DFT results

Calculations on MgCdSi2P4 in I-4 (at 300 K) with r²SCAN yield a frequency below which heat is carried in 100 nm grains (50%) of 102 cm-1 and a frequency below which heat is carried in 100 nm grains (90%) of 234 cm-1.

Calculations on YInSeS in P6̄m2 with r²SCAN (remark: signs depend on the cell's orientation) yield a second-harmonic coefficient (d22) of 10.1 pm/V.

With r²SCAN, we obtain for CuAl5S8 in F-43m (remark: signs depend on the cell's orientation) a piezoelectric stress coefficient (e14) of -0.06 C/m².

With r²SCAN+rVV10, we obtain for Ca₂Bi₂Se₅ in P3̄m1 a rms displacement at 298 K (Ca, c) of 0.103 Å, a rms displacement at 298 K (Ca, perpendicular to c) of 0.095 Å, a rms displacement at 298 K (Bi, c) of 0.123 Å, a rms displacement at 298 K (Bi, perpendicular to c) of 0.103 Å, a rms displacement at 298 K (Se, c) of 0.105 Å and a rms displacement at 298 K (Se, perpendicular to c) of 0.096 Å.

Calculations on Cs₂Hg₃Se₄ in Ibam with HSE yield an electronic permittivity of 5.45, a refractive index of 2.33, a birefringence of 0.237, a reflectance below the gap of 0.160 and an electronic polarisability of 41.2 Å³ per formula unit.

Calculations on orthorhombic EuI₂ in Pbca with r²SCAN+rVV10 yield a vibrational free energy (50 K) of 11 meV/atom, a vibrational free energy (100 K) of 0.0 meV/atom, a vibrational free energy (200 K) of -37 meV/atom, a vibrational free energy (298 K) of -87 meV/atom, a vibrational free energy (600 K) of -284 meV/atom and a vibrational free energy (1000 K) of -605 meV/atom.

With r²SCAN, we obtain for Pr₂Mn₂O₃Se₂ in I4/mmm a highest mode slope of 3.1 cm-1/GPa, a highest mode Gruneisen parameter of 0.53, a least Gruneisen parameter of modes from 50 cm-1 of -1.32 and a bulk modulus of 79 GPa.

With r²SCAN, we obtain for La2MgRuO6 in R-3 a rms displacement along one axis at 0 K (La) of 0.035 Å, a rms displacement along one axis at 0 K (Mg) of 0.047 Å, a rms displacement along one axis at 0 K (Ru) of 0.030 Å and a rms displacement along one axis at 0 K (O) of 0.060 Å.

Calculations on Ca₂Ta₂O₇ in Fd3̄m with r²SCAN yield a band gap's slope at 300 K (by thermal expansion) of -0.01 meV/K, a band gap's zero point shift (by thermal expansion) of -2 meV and a band gap's shift at 300 K (by thermal expansion) of -3 meV.

With r²SCAN, we obtain for aluminate sodalite Cd₄Al₆O₁₂Te (calculated at 300 K) a cubic forces at classical thermal displacements percent of harmonic of 16, a four phonon percent of heat carrying phonons scattering of 8 and a tunnelling percent of conductivity of 5.

With r²SCAN + spin-orbit coupling, we obtain for conduction electrons in BaCu₂GeS₄ in P3₁21 a Seebeck coefficient at 300 K (doping 1e+18 per cm³) of -371 μV/K, a Seebeck coefficient at 300 K (doping 1e+19 per cm³) of -212 μV/K, a Seebeck coefficient at 300 K (doping 1e+20 per cm³) of -115 μV/K and a Seebeck coefficient at 300 K (doping 1e+21 per cm³) of -33 μV/K.

Calculations on conduction electrons in La₂ScSbO₇ in Imma with r²SCAN + spin-orbit coupling yield a Seebeck coefficient at 300 K (doping 1e+18 per cm³) of -430 μV/K, a Seebeck coefficient at 300 K (doping 1e+19 per cm³) of -237 μV/K, a Seebeck coefficient at 300 K (doping 1e+20 per cm³) of -83 μV/K and a Seebeck coefficient at 300 K (doping 1e+21 per cm³) of -21 μV/K.

Calculations on p-type carriers in BiScTe₃ in R3m with r²SCAN + spin-orbit coupling (remark: The undoped crystal's own electrons and holes change the coefficient by 10 μV/K or more up to 10¹⁹ per cm³ at 300 K, up to 10¹⁹ at 600 K and up to 10²⁰ at 900 K, and the second set's often at heavier doping and lower temperature too. Those values hang on the gap, and on giving electrons and holes the same relaxation time. r2SCAN usually makes a gap too narrow. HSE06 gives these bands a gap of 0.03 eV) yield a Seebeck coefficient at 600 K (doping 1e+18 per cm³) of 22 μV/K, a Seebeck coefficient at 600 K (doping 1e+19 per cm³) of 81 μV/K, a Seebeck coefficient at 600 K (doping 1e+20 per cm³) of 135 μV/K and a Seebeck coefficient at 600 K (doping 1e+21 per cm³) of 52 μV/K.

Calculations on BaPtSn₃ in I4mm with PBEsol + spin-orbit coupling yield a plasma energy of 3.9 eV, a root mean square Fermi speed of 0.69 ×10⁶ m/s, a coupling weighted logarithmic mean phonon energy of 10 meV, a coupling weighted root mean square phonon energy of 12 meV, a lambda times mean square phonon energy of 47 meV² and a phonon energy below which half of lambda lies of 10 meV.

Calculations on Cu₂HgSiTe₂S₂ in C2 with r²SCAN + spin-orbit coupling (remark: The undoped crystal's own electrons and holes change the coefficient by 10 μV/K or more up to 10¹⁸ per cm³ at 600 K and up to 10¹⁹ at 900 K, and the second set's often at heavier doping and lower temperature too. Those values, of which some even have their sign reversed, hang on the gap, and on giving electrons and holes the same relaxation time. r2SCAN usually makes a gap too narrow. HSE06 gives these bands a gap of 0.96 eV) yield a undoped Seebeck coefficient (300 K) of -268 μV/K, a undoped Seebeck coefficient (600 K) of -186 μV/K and a undoped Seebeck coefficient (900 K) of -160 μV/K.

With r²SCAN, we obtain for Ti2MnRh in P4/mmm a phonon energy below which half of the resistivity at 77 K lies of 21 meV.

With r²SCAN + spin-orbit coupling, we obtain for Cd4TeSe2S in I-42m (remark: The undoped crystal's own electrons and holes change the coefficient by 10 μV/K or more up to 10¹⁸ per cm³ at 900 K, and the second set's often at heavier doping and lower temperature too. Those values hang on the gap, and on giving electrons and holes the same relaxation time. r2SCAN usually makes a gap too narrow. HSE06 gives these bands a gap of 1.43 eV) a undoped Seebeck coefficient (a, 600 K) of -664 μV/K, a undoped Seebeck coefficient (a, 900 K) of -443 μV/K, a undoped Seebeck coefficient (c, 600 K) of -639 μV/K and a undoped Seebeck coefficient (c, 900 K) of -427 μV/K.

With r²SCAN+U, we obtain for Ba2W3O10 in C2/m a nearest neighbours (W–O) of 1.79 Å and a nearest neighbours (Ba–O) of 2.66 Å.

With r²SCAN, we obtain for Pb₂CdTeO₆ in C2/c a highest phonon frequency of 697 cm-1, a mean phonon frequency of 284 cm-1, a Debye temperature of the mean phonon frequency of 545 K, a widest phonon gap of 60 cm-1, a zero point energy of 52.8 meV/atom and an isochoric specific heat at 298 K of 0.274 J/(g K).

With r²SCAN, we obtain for CsCr5Se8 in C2/m (at 300 K) a lattice thermal conductivity (a) of 2.5 W/(m K), a lattice thermal conductivity (b) of 5.7 W/(m K) and a lattice thermal conductivity (c) of 2.0 W/(m K).

With r²SCAN+rVV10, we obtain for NaCl-type InTe a vibrational free energy (50 K) of 13 meV/atom, a vibrational free energy (100 K) of 4 meV/atom, a vibrational free energy (200 K) of -30 meV/atom, a vibrational free energy (298 K) of -76 meV/atom, a vibrational free energy (600 K) of -262 meV/atom and a vibrational free energy (1000 K) of -568 meV/atom.

With r²SCAN + spin-orbit coupling, we obtain for CaAl2Si2-type BaMg₂As₂ in P3̄m1 a undoped Seebeck coefficient (a, 900 K) of -376 μV/K and a undoped Seebeck coefficient (c, 900 K) of 454 μV/K.

With r²SCAN, we obtain for HfBe₁₃ in Fm3̄c a volume of 8.8 Å³ per atom.

With r²SCAN + spin-orbit coupling, we obtain for conduction electrons in CuAu-ordered CuInS₂ in P4̄m2 (remark: The undoped crystal's own electrons and holes change the coefficient by 10 μV/K or more up to 10¹⁸ per cm³ at 600 K and up to 10¹⁹ at 900 K, and the second set's often at heavier doping and lower temperature too. Those values hang on the gap, and on giving electrons and holes the same relaxation time. r2SCAN usually makes a gap too narrow. HSE06 gives these bands a gap of 1.12 eV) a Seebeck coefficient at 300 K (doping 1e+18 per cm³) of -195 μV/K, a Seebeck coefficient at 300 K (doping 1e+19 per cm³) of -70 μV/K and a Seebeck coefficient at 300 K (doping 1e+20 per cm³) of -26 μV/K.